First-principles data

## La$_{3}$Sb$_{3}$N in C2/m, no. 12
r2SCAN+rVV10 results
volumetric mass density: 6.49 g/cm3
energy relative to competing phases: 43 meV/atom
atomisation energy per atom: 5.02 eV per atom
density of states at the Fermi level: 0.29 per eV per atom

## TlY7N7 in P4/mmm
DFT-r2SCAN results
volumetric mass density: 6.39 g/cm3
energy relative to competing phases: 84 meV/atom
atomisation energy per atom: 6.04 eV per atom
density of states at the Fermi level: 0.05 per eV per atom

## Ba$_{3}$SiTe$_{3}$Se$_{2}$ in Pccn, no. 56
SCAN results
volumetric mass density: 5.11 g/cm3

## YTiSbO6 in P312
r2SCAN+rVV10 results
volumetric mass density: 5.27 g/cm3
energy relative to competing phases: 26 meV/atom
atomisation energy per atom: 6.11 eV per atom